Formula, Case, Functional, Shortest bond of La (at its best place at the wall) [Å], Bader charge of La (at its best place at the wall) [e], Shortest bond of La (in its preferred domain) [Å], Bader charge of La (in its preferred domain) [e]
La dopant on the Hf site at the 180° (010) domain wall in orthorhombic Pca2_1 HfO2, "with the tetragonal pattern kept and the polar layers in register, at +1% biaxial strain across the polar axis, charge -1, defect at (0, 0, 0) of the non-polar parent's cell, one defect per 53 Å² of wall", r2SCAN+rVV10, 2.24, 2.15, 2.24, 2.14